Simulation summary

Ru on amorphous SiO2 / r2SCAN meta-GGA (remark: a learned potential made the glass) / effective metal work function 4.409 eV / Φ_m of the separated electrode 4.593 eV / work of separation with slabs frozen at the interface geometry 0.842 J/m2
crystalline NbRu on amorphous ZrO2 with 7 O/nm² between them / r2SCAN meta-GGA (remark: a learned potential made the glass; this method failed its lab check) / effective metal work function 4.316 eV
Al₂O₃–Al₃Ba interface / r2SCAN meta-GGA (remark: a learned potential made the glass; this method failed a lab check: effective work function on HfO₂) / effective metal work function 3.314 eV
HfO₂–crystalline Mo₃Ta interface, interfacial oxygen 2 nm⁻² / r2SCAN meta-GGA (remark: a learned potential made the glass; this method failed its lab check) / effective metal work function 3.901 eV
HfSiO₄–largely disordered PdZr interface, interfacial oxygen 7 nm⁻² / r2SCAN meta-GGA (remark: a learned potential made the glass; this method failed its lab check) / effective metal work function 4.042 eV
ZrO₂–crystalline W₃Ta interface, interfacial oxygen 2 nm⁻² / r2SCAN meta-GGA (remark: a learned potential made the glass; this method failed its lab check) / effective metal work function 4.071 eV
HfSiO₄–crystalline NiW interface / r2SCAN meta-GGA (remark: a learned potential made the glass; this method failed its lab check) / effective metal work function 4.393 eV
crystalline Hf3Nb on amorphous HfO2 with 4.5 O/nm² between them / r2SCAN meta-GGA (remark: a learned potential made the glass; this method failed its lab check) / effective metal work function 3.606 eV
ZrO₂–crystalline Hf₃TaC₄ interface, interfacial oxygen 7 nm⁻² / r2SCAN meta-GGA (remark: a learned potential made the glass; this method failed its lab check) / effective metal work function 3.393 eV
HfSiO₄–crystalline NbC interface / r2SCAN meta-GGA (remark: a learned potential made the glass; this method failed its lab check) / effective metal work function 4.562 eV
crystalline OsTc on amorphous HfO2 with 7 O/nm² between them / r2SCAN meta-GGA (remark: a learned potential made the glass; this method failed its lab check) / effective metal work function 5.384 eV
HfO₂–Lu₃Fe interface / r2SCAN meta-GGA (remark: a learned potential made the glass; this method failed a lab check: effective work function on HfO₂) / effective metal work function 3.247 eV
Al₂O₃–crystalline NbTiN₂ interface, interfacial oxygen 7 nm⁻² / r2SCAN meta-GGA (remark: a learned potential made the glass; this method failed its lab check) / effective metal work function 5.544 eV
HfO₂–crystalline Cr₃Mo interface, interfacial oxygen 2 nm⁻² / r2SCAN meta-GGA (remark: a learned potential made the glass; this method failed its lab check) / effective metal work function 4.143 eV
ZrO₂–largely disordered LaZr interface / r2SCAN meta-GGA (remark: a learned potential made the glass; this method failed its lab check) / effective metal work function 3.564 eV
HfSiO₄–largely disordered Mo₃La interface, interfacial oxygen 2 nm⁻² / r2SCAN meta-GGA (remark: a learned potential made the glass; this method failed its lab check) / effective metal work function 4.012 eV
crystalline TiAlN2 on amorphous HfSiO4 with 2 O/nm² between them / r2SCAN meta-GGA (remark: a learned potential made the glass; this method failed its lab check) / effective metal work function 4.392 eV
largely disordered Hf3Ag on amorphous ZrO2 with 7 O/nm² between them / r2SCAN meta-GGA (remark: a learned potential made the glass; this method failed its lab check) / effective metal work function 3.694 eV
HfO₂–largely disordered Pd₃Ba interface / r2SCAN meta-GGA (remark: a learned potential made the glass; this method failed its lab check) / effective metal work function 4.084 eV
ZrO₂–crystalline ScWN₂ interface, interfacial oxygen 7 nm⁻² / r2SCAN meta-GGA (remark: a learned potential made the glass; this method failed its lab check) / effective metal work function 4.652 eV
crystalline Ir3Ru on amorphous ZrO2 with 7 O/nm² between them / r2SCAN meta-GGA (remark: a learned potential made the glass; this method failed its lab check) / effective metal work function 5.935 eV
NbRu on amorphous SiO2 / r2SCAN meta-GGA (remark: a learned potential made the glass) / effective metal work function 4.114 eV / Φ_m of the separated electrode 3.992 eV
HfO₂–crystalline W₃Ta interface / r2SCAN meta-GGA (remark: a learned potential made the glass; this method failed its lab check) / effective metal work function 3.924 eV
BaSi3 on amorphous ZrO2 / r2SCAN meta-GGA (remark: a learned potential made the glass; this method failed a lab check: effective work function on HfO₂) / effective metal work function 3.568 eV